First-principles data

When V_Si in alpha-quartz SiO2 in #154 (q = -1, S = 1/2, approximately C1 symmetry) is calculated with hybrid DFT (HSE06) (remark: this charge is never the stable one), the N↑ − N↓ summed over all O atoms is 1.00 electrons and the N↑ − N↓ summed over all Si atoms is 0.00 electrons.
When V_Ti in anatase (TiO2) (charge state -3, total spin 1/2, approximate point group C2v) is calculated with DD-PBE0 on HSE06 geometries (remark: this charge is never the stable one), the N↑ − N↓ summed over all O atoms is 1.07 electrons and the N↑ − N↓ summed over all Ti atoms is -0.07 electrons.
When V_Y in cubic Y2O3 in #206 (q = +2, S = 3/2, 6-fold coordinated Y site with a mean O–Y distance of 2.28 Å, approximate C2 symmetry) is calculated with r2SCAN on HSE06 geometries (remark: the state is in doubt; the ground state is unsure), the N↑ − N↓ summed over all O atoms is 3.05 electrons and the N↑ − N↓ summed over all Y atoms is -0.05 electrons.
We ran r2SCAN on HSE06 geometries on Si_Sn in tetragonal rutile SnO2 (charge state +1, total spin 1/2, approximate point group C2v) and found that its N↑ − N↓ summed over all O atoms is 1.03 electrons, its N↑ − N↓ summed over all Si atoms is -0.01 electrons and its N↑ − N↓ summed over all Sn atoms is -0.02 electrons.
When the Pt_Si-O_i complex in diamond cubic Si in #227 (q = +1, S = 1/2, approximate Cs symmetry) is calculated with r2SCAN on HSE06 geometries (remark: probably depends on the cell's size), the N↑ − N↓ summed over all O atoms is 0.01 electrons, the N↑ − N↓ summed over all Pt atoms is 0.14 electrons and the N↑ − N↓ summed over all Si atoms is 0.85 electrons.